First-principles data

Task: estimate the one-shot HSE06 on r2SCAN+rVV10 orbitals and geometries result for an unsupported (100) nanosheet comprising 6 cationic layers of antipolar Pbca-ZrO2 (indexed with a = 10.1 Å, b = 5.3 Å, c = 5.1 Å, slab cell relaxed in plane, per-area values normalized to the as-cut area, no adsorbates) (remark: this method missed its lab check; the k-mesh can miss a band edge).
Answer: ionization energy from the bulk VBM averaged over both surfaces 8.62 eV

Task: estimate the one-shot HSE06 on r2SCAN+rVV10 orbitals and geometries result for a free-standing (011) film of 8 cation layers cut from polar orthorhombic (Pca21) HfO2 (polar axis c, 1×2 cell, with 3 × (F⁻ added on the positive face and O replaced by F on the negative face) per 74 Å² cell) (remark: this method missed its lab check; it may have no barrier to the lower form; only metastable; the k-mesh can miss a band edge).
Answer: bulk-referenced IP on the positive side of the polarization 8.40 eV and ionisation energy I from bulk E_v at the surface with negative bound charge 7.78 eV

Q: What does one-shot HSE06 on r2SCAN+rVV10 orbitals and geometries give for a substrate-free Hf0.5Zr0.5O2 film with a thickness of 4 cation layers, cut parallel to the (010) plane of the polar Pca21 crystal (polar axis c, Hf and Zr in alternate planes, in-plane lattice relaxed, with areas as cut, bare) (remark: this method missed its lab check; the k-mesh can miss a band edge)?
A: The ionization energy from the bulk VBM averaged over both surfaces is 8.62 eV.